We ran HSE12s on the (010) surface of Ge3Si [Pmm2] (6.5 Å film, hydrogen-capped) and found that its electron affinity is 3.38 eV.

We ran TASK on the (1 0 0) CaMgSi<sub>2</sub>P<sub>4</sub> surface [I-4, No. 82] (12.6-Å-thick slab) and found that its electron affinity is 4.14 eV.

When a 2D sheet of plutonium(III) iodide (PuI<sub>3</sub>) [Cmcm, No. 63] (1-layer) is calculated with r²SCAN+D3(BJ), the electron affinity is 5.30 eV.

When the (0 1 0) CaScCuSe<sub>3</sub> surface [P2<sub>1</sub>/m, No. 11] (7.7-Å-thick slab) is calculated with r²SCAN, the electron affinity is 3.50 eV.

When the (1 1 0) Ca<sub>2</sub>Hf<sub>3</sub>O<sub>8</sub> surface [C2/m, No. 12] (10.9-Å-thick slab) is calculated with LDA, the electron affinity is 2.34 eV.

We ran r²SCAN+D3(BJ) on the (11-20) surface of FrKCl2 [R-3m] (11.7 Å film) and found that its electron affinity is 1.07 eV.

When the (1 0 0) MgGa<sub>2</sub>GeN<sub>4</sub> surface [I-42m, No. 121] (4.6-Å-thick slab) is calculated with HSE, the electron affinity is 5.89 eV.

We ran LDA on a 2D sheet of HfPtS<sub>3</sub>Se [Pm, No. 6] (2L) (remark: doubtful) and found that its electron affinity is 5.69 eV.

When the (11-20) ordered Mg<sub>0.25</sub>Hg<sub>0.5</sub>Zn<sub>0.25</sub>Te surface [R3m, No. 160] (4.5-Å-thick slab) is calculated with vdW-DF-cx, the electron affinity is 3.24 eV.

We ran LDA on the (11-20) surface of KGeO6I [P312] (10.1 Å film) and found that its electron affinity is 5.58 eV.

When the (0 1 0) Rb<sub>2</sub>Cu<sub>2</sub>ZrS<sub>4</sub> surface [C2/m, No. 12] (5.7-Å-thick slab) is calculated with LDA, the electron affinity is 2.72 eV.

We ran r²SCAN on the (0 0 1) RbCdGeAs<sub>2</sub> surface [P-1, No. 2] (12.2-Å-thick slab) and found that its electron affinity is 2.86 eV.

When a 2D sheet of LaOAt [P4/nmm, No. 129] (2L) is calculated with HSE06+D3, the electron affinity is 2.21 eV.

We ran HISS on a sheet of ScBr2I [C2/m] (2 layers) and found that its electron affinity is 3.59 eV.

When the (11-20) face of Sr2AuN (strontium gold nitride) [R-3m] (thickness t = 3.8 Å) is calculated with rev-vdW-DF2, the electron affinity is 2.18 eV.

When a (100) film of Al2BP3 (about 7 Å thick (on the ordered crystal's own axes), with As for the outermost P) is calculated with HSE, the electron affinity is 4.46 eV.